Simulation summary

| formula | space group | system | method | BEEF-vdW decomposition energy ΔEd (compound minus competing-phase mixture) [meV/atom] |
|---|---|---|---|---|
| TaNiPd2 | I4/mmm | compare: mixture | BEEF-vdW against the same mixture relaxed again | 35 |
| SrSc34O5N30 | I4/m | compare: mixture | BEEF-vdW against the same mixture relaxed again | 30 |
| W2ReSi6 | Fmmm | compare: mixture | BEEF-vdW against the same mixture relaxed again | 41 |
| Rh3GaSb | P4/nmm | compare: mixture | BEEF-vdW against the same mixture relaxed again | 18 |
| Mg2Mo3O8 | P63mc | compare: mixture | BEEF-vdW against the same mixture | -116 |